DFT results

compound; symmetry; system; method; remark; result
Heusler MnCo2Ge; -; In at the Co position, 1 of 16 replaced; GGA-PBEsol; -; "D(E) averaged from about 0.4 eV below to about 0.4 eV above E_F 0.430 states/eV per atom; net μ_spin per cell 40 μ_B; maximum local spin moment 3.054 μ_B"
theta-TaN; P-6m2; Ir substituting for Ta, 1 in 18; v2-sregTM; -; D(E) averaged from about 0.4 eV below to about 0.4 eV above E_F 0.086 states/eV per atom
monoclinic Nb5GaSb2; C2/c; Si at the Ga position, 1 of 4 replaced; r²SCAN; -; D(E) averaged from about 0.4 eV below to about 0.4 eV above E_F 0.544 states/eV per atom
tetragonal LaSc2O4; I4_1/amd; Mo at the Sc position, 1 of 8 replaced; r²SCAN; -; "D(E) averaged from about 0.4 eV below to about 0.4 eV above E_F 0.082 states/eV per atom; spin polarization ratio near the Fermi energy -67.48 %; net μ_spin per cell 1 μ_B"
rhombohedral HfSnS2; R-3m; -; GGA-PBEsol; -; D(E) averaged from about 0.4 eV below to about 0.4 eV above E_F 0.433 states/eV per atom
tetragonal NpOs2Si2; I4/mmm; Pt at the Os position, 1 of 10 replaced; GGA-PBEsol; -; "D(E) averaged from about 0.4 eV below to about 0.4 eV above E_F 1.614 states/eV per atom; spin polarization ratio near the Fermi energy 69.06 %; net μ_spin per cell 16.55 μ_B; maximum local spin moment 3.289 μ_B"
α-tin; -; -; LDA; -; D(E) averaged from about 0.4 eV below to about 0.4 eV above E_F 0.061 states/eV per atom
hexagonal Mg3PtPd2Zn3; P-62m; neutral Zn-on-Pd antisite defect, 27-atom supercell; rMS-RPBEl; -; D(E) averaged from about 0.4 eV below to about 0.4 eV above E_F 0.344 states/eV per atom
rhombohedral Ti3Ta2Al2C3; R3m; Hg at the Al position (next to 6 Al, 3 Ta and 3 Ti), 1 of 8 replaced; r²SCAN; -; D(E) averaged from about 0.4 eV below to about 0.4 eV above E_F 0.339 states/eV per atom
Pd2Ni12Ge7; P-6; neutral Pd vacancy (site 1 of 2), 42-atom cell; HSE; -; D(E) averaged from about 0.4 eV below to about 0.4 eV above E_F 0.267 states/eV per atom
tetragonal HfZr3CN3; P4mm; neutral C monovacancy, 32-atom supercell; r²SCAN; -; D(E) averaged from about 0.4 eV below to about 0.4 eV above E_F 0.299 states/eV per atom
rhombohedral WSi4C5; R3m; -; optPBE-vdW; doubtful: the cell's symmetry or starting geometry may have kept it from a lower structure; D(E) averaged from about 0.4 eV below to about 0.4 eV above E_F 0.255 states/eV per atom